Computed values

N2H4(a) → NH2NH(a) + H(a) on Ru(10-15) precovered with 1.2 2,4-dimethylpentadienyl/nm², 1.69 nm² cell, dmpd: 2,4-dimethylpentadienyl by harmonic transition-state theory on optB88-vdW//rev-vdW-DF2 (remark: the same calculation in rev-vdW-DF2 missed its lab check on clean surfaces' barriers; any barrier to entering the layer is left out) => log10 of the reactive uptake coefficient at 300 °C, excluding site blocking by the layer 0.0
loss of H from Rh(acac)(CO)2* to give Rh(CH3C(O)CHC(CH2)O)(CO)2* and H* on Rh(211) precovered by CO at 7.3 per nm², 1.78 nm² cell, acac: acetylacetonate by harmonic transition-state theory on RPBE//rev-vdW-DF2 (remark: the barrier may be too high, as the path starts above the reactants' lowest state; may be too fast, as any rise to the separated fragments isn't counted) => log10 of the reactive uptake coefficient at 300 °C, excluding site blocking by the layer -27.7
reaction chd* → cyclo[CH2CHCHCHCHCH]* + H* on Ir(111) precovered with 2.9 PF3 per nm², 1.03 nm² cell, chd: 1,3-cyclohexadiene by harmonic transition-state theory on rev-vdW-DF2 (remark: this method missed its lab check on clean surfaces' barriers; any barrier to entering the layer is left out; may be too fast, as any rise to the separated fragments isn't counted) => log10 of the reactive uptake coefficient at 300 °C, excluding site blocking by the layer 0.0
the reaction MoCp(CO)2(NO)* → MoCp(CO)(NO)* + CO* on Mo(110) precovered with 4.6 NH per nm², 1.75 nm² cell by harmonic transition-state theory on optB88-vdW//rev-vdW-DF2 (remark: the same calculation in rev-vdW-DF2 missed its lab check on clean surfaces' barriers; may be too fast, as any rise to the separated fragments isn't counted) => log10 of the reactive uptake coefficient at 300 °C, excluding site blocking by the layer 0.0